Simulation summary

Formula & Symmetry & Functional & Theoretical separation of the self-trapped hole level from the CBM (any SOC correction included in the gap) [eV] \\
\hline
BiHf2NaO6 & R3 & derived from HSE06, and from the study of self-trapping (r2SCAN, with the carrier's self-interaction removed), with any spin-orbit correction & 2.49 \\
Ce7Na12O21 & P1 & derived from HSE06, and from the study of self-trapping (r2SCAN, with the carrier's self-interaction removed), with any spin-orbit correction & 1.33 \\
AlCuO6Si2 & C2/c & derived from HSE06, and from the study of self-trapping (r2SCAN, with the carrier's self-interaction removed), with any spin-orbit correction & 1.69 \\
Al5InS12Zn4 & P1 & derived from HSE06, and from the study of self-trapping (r2SCAN, with the carrier's self-interaction removed), with any spin-orbit correction & 2.15 \\